First-principles data

formula & space group & functional & shear modulus [GPa] & Young's modulus [GPa] & experiment \\
\hline
SbS & P21/c & r2SCAN+rVV10 & 6 & 15 & - \\
Heusler Ni2HfAl & Fm-3m & PBEsol & 48 & 133 & - \\
Mg3PtAl3Ge2 & P-62m & r²SCAN & 49 & 125 & - \\
La$_{2}$Mg$_{5}$Zn$_{12}$ & R$\bar{3}$m, No. 166 & r2SCAN+rVV10 & 47 & 115 & - \\
CsNd$_{2}$CuSe$_{4}$ & Cmcm, No. 63 & r²SCAN & 25 & 63 & - \\
cubic diamond (C) & - & r²SCAN & 548 & 1171 & shear modulus = 535 GPa (diamond, isotropic average), Young's modulus = 1000 GPa (diamond, type IIa) \\
TaPd$_{3}$Pt$_{4}$ & I4/mmm, No. 139 & r²SCAN & 88 & 233 & - \\
La$_{2}$NiP & Cmcm, No. 63 & r²SCAN & 28 & 71 & - \\
LiFeP & P4/nmm, No. 129 & PBEsol & 54 & 133 & - \\
PtPb$_{2}$ & I4/mcm, No. 140 & r2SCAN+rVV10 & 18 & 51 & - \\
Ca$_{6}$Tl$_{5}$ & Immm, No. 71 & r2SCAN+rVV10 & 19 & 48 & - \\
CaTiAs$_{2}$ & R$\bar{3}$m, No. 166 & r²SCAN & 48 & 120 & - \\